Computed values

## NiSc4N3 in P4mm, no. 99, spin-orbit: if heavy
phonons alone in r²SCAN, at 300 K results
r2SCAN electron-phonon resistivity at 300 K, SOC-corrected where applicable: 19.40 μΩ cm
r2SCAN electron mean free path at 300 K, including any spin-orbit correction: 13.7 nm

## CrZr6I12 in R-3, temperature: 900, bands: hse06, carriers: holes, doping: 19
r²SCAN's bands fitted to HSE06's (with spin-orbit coupling) results
HSE06+SOC band gap of the bands used: 1.62 eV

## As2TeS2 in C2, no. 5
at 0 K, r²SCAN+rVV10 results
largest clamped electro-optic coefficient: 11.36 pm/V
largest n³r at constant strain: 341.3 pm/V
n³r^S/ε in the optimum orientation (ε ∥ applied field): 24.84 pm/V

## Sr4Sb2Te in I-42d, no. 122, temperature: 300
Boltzmann equation in PET-MAD, on a structure that the potential relaxed and DFT didn't results
κC/(κP + κC) at 300 K (phonon BTE, ML potential): 15.84 %
relative contribution of four-phonon processes to the scattering of heat-carrying modes at 300 K, from the Boltzmann transport equation with a machine-learned potential: 10.4 %
κ-weighted median phonon MFP (MLIP, BTE, 300 K): 10.5 nm
κph(300 K) along a from Boltzmann transport with a machine-learned force field: 1.48 W/m-K
lattice thermal conductivity κb at 300 K from BTE calculations with an ML potential: 1.48 W/m-K
lattice thermal conductivity along the c axis at 300 K (BTE, MLIP): 1.64 W/m-K

## Zn3Al5SiSb3Te4 in Pm, no. 6
HSE06 results
calculated energy gap: 1.8 eV

## TiSnO4 in Pnc2, no. 30, gap: HSE06, wavelength: 589, thickness: 500
r²SCAN with independent particles and HSE06's gap, where absorption reaches 1 per μm results
photon energy at which the absorption coefficient reaches 1 μm⁻¹: 4.81 eV

## YAsO3 in P21/m
r²SCAN+rVV10 results
total magnetic moment per atom: 0.0 μB/atom

## Ag7Cd3Ga9Te20 in R3, no. 146
r²SCAN+rVV10 results
formation energy from the elements: -0.3 eV/atom

## WRe3C2 in P63/mmc, no. 194
PBEsol results
formation energy from the elements: -0.1 eV/atom

## Tb2MnVO8 in I-4m2, no. 119, temperature: 300
r²SCAN+rVV10 results
four-phonon scattering rate of heat-carrying phonons normalized to their total rate at 300 K (Boltzmann equation, r2SCAN functional): 8.0 %
MFP below which phonons contribute 50% of κ_lat at 300 K (r²SCAN, BTE): 43.5 nm

## Te3Se3 in R-3, no. 148
r²SCAN+rVV10 results
cell volume per atom: 31 Å³/atom

## NaLi3Ag2BiSb in P-4m2, no. 115
r²SCAN, with independent particles results
film extinction coefficient at 365 nm: 2.95
365 nm refractive index (RI) of the film: 3.41

## AlSnPO6 in P312, no. 149
a fit to the RPA's screening (on r²SCAN's bands) results
inverse screening radius: 1.52 Å⁻¹

## VBO4 in P2/c, no. 13
r²SCAN+U, harmonic results
centroid of the r2SCAN+U phonon DOS: 532 1/cm
r2SCAN+U ZPE: 99.0 meV atom⁻¹
highest lattice vibrational frequency from r2SCAN with a Hubbard U correction: 1154 1/cm
1D u_rms(V) at 0 K (r2SCAN+U): 0.0386 Å
average force constant of vanadium (r²SCAN+U): 821 N/m
1D u_rms(V) at 298 K (r2SCAN+U): 0.081 Å

## ordered Sn0.125Ge0.875Te in R3m, no. 160
derived from perturbation theory for the dielectric response (r²SCAN) results
refractive index for light polarised along the slowest principal axis: 6.24
mean Born effective charge Z* of germanium: 4.60 e

## BaCu2O4 in Cmmm, no. 65
r2SCAN results
shear modulus: 29 GPa
tensile modulus: 76 GPa